{"formula": "Ti5Si3", "sg": "P63/mcm", "case": "dissolved Ir, rich limits set by the pure elements or spontaneous vacancies, ignoring other compounds", "xc": "PBEsol on r²SCAN geometries", "remark": "the same calculation in r2SCAN missed its lab check", "activation energy for Ti-vacancy-mediated diffusion at equilibrium under Ti-rich conditions, referenced to the most stable site [eV]": 6.88, "equilibrium activation energy for diffusion by the Ti vacancy mechanism, relative to its most stable site (Si-rich limit) [eV]": 4.34}
{"formula": "TiB2", "sg": "P6/mmm", "case": "Cd solute, rich limits from the elemental reference phases or the onset of spontaneous vacancy formation, neglecting secondary compound phases", "xc": "optB86b-vdW on r²SCAN geometries", "remark": "the same calculation in r2SCAN missed its lab check; may not be converged with the cell's size; this route is in doubt", "activation energy for Ti-vacancy-mediated diffusion at equilibrium under Ti-rich conditions, referenced to the most stable site [eV]": 10.81, "equilibrium activation energy for diffusion by the Ti vacancy mechanism, relative to its most stable site (B-rich limit) [eV]": 7.26}
{"formula": "TiC", "sg": "Fm-3m", "case": "K solute, rich limits from the elemental reference phases or the onset of spontaneous vacancy formation, neglecting secondary compound phases", "xc": "PBEsol on r²SCAN geometries", "remark": "the same calculation in r2SCAN missed its lab check; this route is in doubt", "activation energy for Ti-vacancy-mediated diffusion at equilibrium under Ti-rich conditions, referenced to the most stable site [eV]": 5.75, "equilibrium activation energy for diffusion by the Ti vacancy mechanism, relative to its most stable site (C-rich limit) [eV]": 5.08}
{"formula": "TiSi2", "sg": "Cmcm", "case": "V solute, rich limits from the elemental reference phases or the onset of spontaneous vacancy formation, neglecting secondary compound phases", "xc": "PBEsol on r²SCAN geometries", "remark": "the same calculation in r2SCAN missed its lab check; this route is in doubt", "activation energy for Ti-vacancy-mediated diffusion at equilibrium under Ti-rich conditions, referenced to the most stable site [eV]": 8.68, "equilibrium activation energy for diffusion by the Ti vacancy mechanism, relative to its most stable site (Si-rich limit) [eV]": 5.59}
{"formula": "RuTi", "sg": "Pm-3m", "case": "Mg solute, rich limits from the elemental reference phases or the onset of spontaneous vacancy formation, neglecting secondary compound phases", "xc": "DFT (r2SCAN)", "remark": "this method missed its lab check; may not be converged with the cell's size; this route is in doubt", "equilibrium activation energy for diffusion by the Ti vacancy mechanism, relative to its most stable site (Ru-rich limit) [eV]": 5.04, "activation energy for Ti-vacancy-mediated diffusion at equilibrium under Ti-rich conditions, referenced to the most stable site [eV]": 7.14}